Computed values

With r2SCAN, we obtain for an In atom (bonded to 5 O; 3.01 Å from the defect) at interstitial H (charge -1; as a hydroxyl; nearest metals Zn at 2.5 Å, Zn at 2.7 Å, In at 2.7 Å, In at 3.0 Å and In at 3.0 Å) in amorphous InZnO_x (In/Zn = 2/1) (remark: not checked against measurements; a learned potential made the glass; the structure isn't a minimum in HSE06; it may ionize in a larger cell; metals trap two of the electrons, and in HSE06 such forms are almost never as stable as charge +1; includes a lasting rearrangement of the glass; without the cell's charged background, about 0.2 eV higher per unit of positive charge; with the core hole its sign may differ) an In 1s BE shift (initial state only) vs. mean In BE of the defect-free film of 0.15 eV and an In 1s BE shift (initial state only, same atom, defective minus pristine) of 0.45 eV.